DFT results

Compound	Symmetry	Case	Functional	Remark	Computed band gap [eV]
2H-AuAlO2	P63/mmc	-	PBEsol+D3(BJ)	-	0.73
In2NAs	Pmn21	+1.2% biaxial strain in the (001) plane	PBE0	doubtful: the step to a band edge, which was taken from another method's bands, may not hold here	0.00